rev-vdW-DF2 run on surface reaction Ru(acac)3(ads) → Ru(acac)2(ads) + acac(ads) on Ru(10-15) at an initial Al coverage of 5.9 nm⁻², 1.69 nm² cell, acac: acetylacetonate (remark: this method missed its lab check on clean surfaces' barriers; a lower path, on which other bonds change too, may exist) finished: E_a from the adsorbed reactant = 1.52 eV, apparent activation energy relative to the gas-phase reactant = -1.32 eV
HSE06+rVV10 on r2SCAN+rVV10 geometries run on one Sc atom on free-standing monolayer GaS with one S vacancy in the upper face (remark: the same calculation in r2SCAN+rVV10 missed its lab check; a lower state that displaces an atom of the sheet isn't counted) finished: binding strength at the deepest site, measured from the isolated atom (positive if bound) = 3.48 eV, energy change from an adatom on the pristine sheet to the most stable site = -2.66 eV
HSE06-D3(BJ)//r2SCAN+rVV10 run on clean InN (10-10), neutral Sc atom on In's site, in-plane supercell area 1.61 nm² (remark: r2SCAN+rVV10 missed its lab check) finished: surface segregation energy referenced to layer 6, negative if favored = 0.11 eV, energy change on moving the atom from the sixth layer to the second layer = -0.14 eV, E_seg(6→3), negative = favourable = 0.06 eV, E(layer 4) − E(layer 6) = 0.01 eV
HSE06 on r2SCAN geometries run on silicon [Fd-3m, no. 227], interstitial Co in the core of the full 60° dislocation, Burgers vector 1/2⟨110⟩, line along ⟨110⟩, glide plane (111), core structure: glide set, with a 5/7 ring and its core atoms paired along the line, one defect per 15.4 Å of line (remark: not checked against measurements) finished: thermodynamically stable defect charge state at the core, midgap Fermi level = 1 e, lowest-formation-energy charge state in the bulk crystal, E_F at midgap = 1 e, Fermi level above the bulk VBM at which the defect in the bulk changes between charge states +1 and 0 = 1.13 eV
r2SCAN+rVV10 run on tetragonal (P42/nmc) Hf₀.₅Zr₀.₅O₂ with Se on 1.56% of the anion sites, zero external stress, random alloy modelled by one Hf₁₆Zr₁₆O₆₃Se SQS (remark: the tetragonal cell is distorted, and is tetragonal only on average) finished: Born effective charge Z* of Hf (average) = 5.27 e, Born effective charge Z* of Zr (average) = 5.39 e, Born effective charge Z* of O (average) = -2.68 e, Born effective charge Z* of Se (average) = -1.74 e
r2SCAN run on α-aluminum oxide, interstitial aluminum (Alᵢ), total magnetic moment 1 μB for q = 0 and 0 μB for q = -1, metastable configuration at q = 0 (remark: such values missed their lab check) finished: emission FWHM at 0 K for hole capture in charge state -1 = 0.64 eV
B3LYP-D4/C-PCM with no outer waters run on aqueous-phase [Pt(C₂H₆NO)(OH)₃(H₂O)], octahedral, singlet, ligand bound by 1 alcohol O and 1 amine N; ligand, in any protonation state: ethanolamine finished: maximum harmonic frequency ω_max = 3781 1/cm
LAK on r2SCAN geometries run on amorphous In-Ga-Zn oxide (In:Ga:Zn = 3:1:1), H atom (of a hydroxyl; nearest O at 0.969 and 2.29 Å; its O has Zn at 1.94 Å (which has 4 O), In at 2.29 Å (5 O), In at 2.33 Å (6 O)) at interstitial H (charge +1; as a hydroxyl; nearest metals Zn at 2.3 Å, Zn at 2.5 Å, In at 2.6 Å, In at 2.8 Å and In at 2.8 Å) (remark: such values missed their lab check, which had only other elements; a learned potential made the glass; includes a lasting rearrangement of the glass) finished: C_Q (e²qQ/h) of ²H = 0.288 MHz, EFG asymmetry parameter η = 0.06